Within DFT-r2SCAN, Ba4PtZn3 (Pmm2) is found to have a bandwidth of hyperbolic dispersion of 0.00 eV and an average interband contribution to Im(ε) in the 800–2500 nm range of 30. Within r2SCAN+rVV10, Ca(BC4N4)2·3H2O (P-1) is found to have a conduction-band effective mass at 7° from the a axis of 8.8 m_e and an electron effective mass at 23° from the normal to the ac plane of 14 m_e. La5Rh2Ga5 (C2/m) was studied in DFT-r2SCAN, where its interband contribution to ε_2 at 3 eV equals 12 and its interband contribution to ε_2 at 5 eV equals 7.1. Rb2CoCrSe4 (Fddd) was studied in DFT-HSE06, where its computed VBM–CBM gap equals 1.2 eV. Within r2SCAN+rVV10, NaTlCaCl4 (Imma) is found to have a m_h* (∥ a) of 1.1 m_e, a b-axis hole effective mass of 1.1 m_e and a m_h* (∥ c) of 24 m_e. Within DFT-r2SCAN, Y3AgGa3Ge2 (P-62m) is found to have an unscreened Drude plasma energy of 3.50 eV, a minimum Drude plasma frequency over polarization directions of 3.31 eV, a lowest-energy plasmon of 14.56 eV, a solar absorptance of an opaque sample of 42 %, a T_vis of a 10 nm film of 18 % and a bandwidth of hyperbolic dispersion of 0.00 eV. Within r2SCAN+U, Mg30NiCrO32 (P4/mmm) is found to have a ⟨q_Bader⟩(Mg) of 1.74 e, a ⟨q_Bader⟩(Ni) of 1.25 e, a ⟨q_Bader⟩(Cr) of 1.42 e and a ⟨q_Bader⟩(O) of -1.72 e. Within DFT-r2SCAN, BaPtAu11 (C2/m) is found to have a computed E_g (with SOC) of 0.00 eV. C14H11BrO2S (P21) was studied in r2SCAN + SOC, where its spin splitting of the valence band equals 0.00 meV and its spin-orbit-induced spin splitting in the conduction band equals 0.00 meV. GaBr2 (Pnna) was studied in r2SCAN+rVV10 shifted to the HSE06 gap, where its RI (long-wavelength limit) equals 2.03, its ε_∞ equals 4.12, its index of refraction at 589 nm equals 2.10, its long-wavelength Δn equals 0.040, its optical birefringence at 589 nm equals 0.044 and its V_d equals 19. Within DFT-r2SCAN, La2Ni4SbP3 (P-4m2) is found to have a La 5d projected DOS at the Fermi level (states/eV per La atom) of 0.33, a La 4f projected DOS at the Fermi level (states/eV per La atom) of 0.066, a Ni 3d projected DOS at the Fermi level (states/eV per Ni atom) of 0.54, a Sb 5s projected DOS at the Fermi level (states/eV per Sb atom) of 0.026, a Sb 5p projected DOS at the Fermi level (states/eV per Sb atom) of 0.19 and a P 3p projected DOS at the Fermi level (states/eV per P atom) of 0.28. Pb2Mo(PO4)(P2O7) (P21/c) was studied in DFT-HSE06, where its size of the largest magnetic moment inside any molybdenum atomic sphere equals 1.75 μ_B. Within r2SCAN+rVV10, CuS2Cl6 (P-1) is found to have a density of states effective mass for electrons of 7.2 m_e, an effective conduction band density of states (300 K) of 4.8e+20 per cm³, a splitting between the lowest CB and the next like-spin CB of 1.16 eV, an effective hole mass of 4.1 m_e, a m_h* (DOS) of 7.5 m_e and a valence band effective density of states N_v at 300 K of 5.1e+20 per cm³. Within DFT-r2SCAN, ZrNi2 (Fd-3m) is found to have an unscreened Drude plasma energy of 3.46 eV, a lowest-energy plasmon of 8.50 eV, a −ε_1/ε_2 at 633 nm of 0.50, a solar absorptance of an opaque sample of 35 %, a T_vis of a 10 nm film of 21 % and an average interband contribution to Im(ε) in the 800–2500 nm range of 56. BaAg2Cl8 (I422) was studied in r2SCAN+rVV10 shifted to the HSE06 gap, where its RI (long-wavelength limit) equals 2.21, its ε_∞ equals 4.88, its index of refraction at 589 nm equals 2.75, its long-wavelength Δn equals 0.275, its optical birefringence at 589 nm equals 0.827 and its direct-transition absorption onset at α = 1 × 10⁴ cm⁻¹ equals 1.91 eV. Zr6RuAs2 (P-62m) was studied in DFT-r2SCAN, where its reflectance (λ = 450 nm) equals 51 %, its reflectance (λ = 550 nm) equals 54 %, its reflectance (λ = 633 nm) equals 57 % and its reflectance (λ = 650 nm) equals 58 %. Within DFT-r2SCAN, Ca3O2(AsO4) (Cmc21) is found to have a cell volume per atom of 14 A^3/atom. SrPdBi2 (P4/nmm) was studied in r2SCAN+rVV10, where its abs(C_Q) for Pd equals 47.7 MHz and its frequency of the uppermost Pd NQR line equals 14.3 MHz. Within r2SCAN+U, Na2Fe3(PO4)3 (C2/c) is found to have a ⟨q_Bader⟩(Na) of 0.90 e, a ⟨q_Bader⟩(Fe) of 1.72 e, a ⟨q_Bader⟩(P) of 3.88 e and a ⟨q_Bader⟩(O) of -1.55 e. Within DFT-r2SCAN, CaNi2Rh3 (P6/mmm) is found to have a bandwidth of hyperbolic dispersion of 0.00 eV and an average interband contribution to Im(ε) in the 800–2500 nm range of 56. Na5VO4F2 (Amm2) was studied in DFT-HSE06, where its computed VBM–CBM gap equals 5.6 eV. Within DFT-HSE06, Sr2NdTaO6 (P21/c) (remark: 4f levels left out) is found to have a computed VBM–CBM gap of 5.3 eV. RbH3Cl4 (R-3c) was studied in DFT-r2SCAN, where its cell volume per atom equals 23 A^3/atom. CH4LiN3 (P21/c) was studied in r2SCAN+rVV10, where its elastic modulus c11 equals 46.1 GPa, its elastic modulus c12 equals 23.9 GPa, its elastic modulus c13 equals 19.7 GPa, its elastic modulus c22 equals 45.4 GPa, its elastic modulus c23 equals 26.4 GPa and its elastic modulus c33 equals 74.9 GPa. Ba2MnRhO6 (Fm-3m) was studied in r2SCAN+U, where its saturation magnetisation μ_0M_s equals 0.53 T and its spin polarization at E_F equals -52 %. Ca4Pd4Si3 (C2/c) was studied in DFT-r2SCAN, where its worst-axis ρ_0λ equals 39.8 ×10⁻¹⁶ Ω m². Ca2Ag3In2 (C2/m) was studied in DFT-r2SCAN, where its small-sphere absorption in water over the 400–700 nm range equals 28 μm²/μm³ and its small-sphere absorption in water over the 700–1350 nm range equals 3.5 μm²/μm³. GdBiBr6 (C2) was studied in r2SCAN+rVV10, where its cell volume per atom equals 35 A^3/atom. Within DFT-r2SCAN, Tl2BiNpO8 (Cmmm) is found to have a d_NN(Np–O) of 2.07 Å, a d_NN(Bi–O) of 2.14 Å and a d_NN(Tl–O) of 2.22 Å. C12H12N4S2 (P21/c) was studied in r2SCAN + SOC, where its spin splitting of the valence band equals 0.00 meV, its valence-band spin-splitting coefficient α equals 0.00 eV Å, its spin-orbit-induced spin splitting in the conduction band equals 0.00 meV and its conduction-band spin-splitting coefficient α equals 0.00 eV Å. Within r2SCAN shifted to the HSE06 gap + SOC, AcH2At (P-3m1) is found to have a RI (long-wavelength limit) of 2.31, an ε_∞ of 5.33, an index of refraction at 589 nm of 2.45, a long-wavelength Δn of 0.030, an optical birefringence at 589 nm of 0.044 and a direct-transition absorption onset at α = 1 × 10⁴ cm⁻¹ of 3.08 eV. TaMo3BeB3 (Amm2) was studied in DFT-r2SCAN, where its formation energy from the elements equals -0.6 eV/atom.